Simulation summary

| crystal | system | theory | remark | result |
|---|---|---|---|---|
| amorphous Ga-Zn-O with Ga:Zn = 1:5 | Zn atom (bonded to 4 O; 3.70 Å from the defect) at an O vacancy (charge +2; the missing O was bonded to 4 Zn; nearest metals Zn at 2.0 Å, Zn at 2.2 Å, Zn at 2.6 Å, Zn at 2.9 Å and Zn at 3.3 Å) | LAK on r²SCAN geometries | such values missed their lab check; a learned potential made the glass | quadrupole coupling C_Q of ⁶⁷Zn -29.7 MHz |
| amorphous In-Zn-O with In:Zn = 1:5 | Zn atom (bonded to 4 O at 1.90 to 2.16 Å), pristine structure from quench run 3 | r²SCAN | such values missed their lab check; a learned potential made the glass | quadrupole coupling C_Q of ⁶⁷Zn 25.8 MHz; field-gradient asymmetry η 0.68 |